* tetragonal Ga2Se5 (space group I4/m, No. 87), wavelength: 248: HSE06 with independent particles absorption coefficient at 248 nm on HSE06's bands 75.19 per μm, electronic permittivity by independent particles on HSE06's bands 8.96